Simulation summary

Q: What does r2SCAN50 give for In5NP2As2 (R3m)?
A: The theoretical smallest direct gap is 1.438 eV.

Task: estimate the LDA result for PbB2SnO6 (R-3).
Answer: hole mass (harmonic mean over directions) 1.894 m_e

Q: What does PBEsol give for NaCa2AgBr6 (R3)?
A: The shear modulus (Hill average) is 8.14 GPa, the Young's modulus (Hill average) is 22.26 GPa, the elastic constant C11 is 37.63 GPa, the elastic constant C12 is 22.45 GPa, the elastic constant C13 is 23.64 GPa and the elastic constant C33 is 37.82 GPa.

Q: What does OFR2 give for Nb2TiSiC4 (P3m1)?
A: The theoretical band gap is 0.00 eV.

Q: What does PBEsol give for NaGaS2 (I-42d)?
A: The formation energy is -0.97 eV per atom.

Task: estimate the PBEsol result for MgBeSn2P2As2 (P1).
Answer: bulk modulus 63 GPa

Task: estimate the HSE06 result for YHf2Al6 (P6/mmm).
Answer: density of states within about 0.2 eV of the Fermi level 0.275 states/eV per atom, shear modulus (Hill average) 76.35 GPa, Young's modulus (Hill average) 184.2 GPa, elastic constant C11 204.3 GPa, elastic constant C12 49.60 GPa and elastic constant C13 67.77 GPa

Task: estimate the r2SCAN result for NbPd2 (Cmcm) (on the lattice of NbNi2).
Answer: density of states within about 0.2 eV of the Fermi level 0.673 states/eV per atom, Drude plasma energy (mean over directions) 5.056 eV and resistivity times mean free path, ρλ (mean over directions) 9.346 10⁻¹⁶ Ω m²

Q: What does HSE06 give for AgCu2Pt (Ama2) (remark: doubtful: it includes the strain energy of another functional's geometry)?
A: The formation energy is -0.05 eV per atom.

Q: What does PET-MAD-S 1.6 (machine-learned potential) give for FeSi-type ruthenium monosilicide (P213) (-2% biaxial strain in the (111) plane)?
A: The volume is 12.8 Å³ per atom.

Task: estimate the r2SCAN+D3(BJ) result for Ti4S5Te3 (P3m1) (-1.2% uniaxial strain along [11-20]).
Answer: density of states within about 0.4 eV of the Fermi level 0.454 states/eV per atom, energy relative to the unstrained cell 0.913 meV/atom and uniaxial stress, positive in tension -1.132 GPa

Task: estimate the r2SCAN+D3(BJ) result for P8Se3S (Cm).
Answer: hole mass (harmonic mean over directions) 0.480 m_e, highest zone-centre vibration of the computed cell 470.7 cm⁻¹ and energy of mixing from P2Se and P2S in the P21/m structure 0.007 meV/atom

Q: What does PET-MAD-S 1.6 (machine-learned potential) give for MgWS4 (P2/c) (-3% biaxial strain in the (100) plane)?
A: The volume is 19.7 Å³ per atom.

Task: estimate the revTPSS result for V2N (Pnnm).
Answer: density of states within about 0.2 eV of the Fermi level 0.611 states/eV per atom

Q: What does PET-MAD-S 1.6+D3(BJ) (machine-learned potential) give for HfZrRh2As2 (R3m)?
A: The volume is 18.4 Å³ per atom.

Q: What does r2SCAN give for Ti2WAl3 (Cmmm)?
A: The volume is 15.6 Å³ per atom.

Task: estimate the PBEsol result for Rb2AuF5 (P4/mmm) (remark: doubtful).
Answer: hole mass (harmonic mean over directions) 1.085 m_e

Q: What does PBEsol give for diindium pentatelluride (I4/m) (-3% biaxial strain in the (001) plane)?
A: The lowest optical phonon at the zone centre (negative if imaginary) is 36.45 cm⁻¹.

Task: estimate the PBEsol result for K7NaSe4 (P-43m).
Answer: birefringence (extraordinary less ordinary index) 0.000

Q: What does HSE12s give for CsKRb2Br4F4 (Amm2) (remark: doubtful: it includes the strain energy of another functional's geometry)?
A: The energy of mixing from CsRbBr2F2 and KRbBr2F2 in the I4mm structure is 7.276 meV/atom.

Task: estimate the PET-OMat-S (machine-learned potential) result for KLi2SbSe4 (I-42m).
Answer: shear modulus (Hill average) 9.31 GPa, Young's modulus (Hill average) 24.20 GPa, elastic constant C11 40.02 GPa, elastic constant C12 20.01 GPa, elastic constant C13 15.39 GPa and elastic constant C33 18.56 GPa

Task: estimate the LDA (VWN) result for cesium metaniobate (R3m).
Answer: electron effective mass 1.58 electron masses

Task: estimate the r2SCAN result for CsRbHOCl (P1).
Answer: electron effective mass 0.43 electron masses

Task: estimate the RS-DDH result for InAl2N3 (P-3m1) (at 3 GPa).
Answer: theoretical smallest direct gap 4.321 eV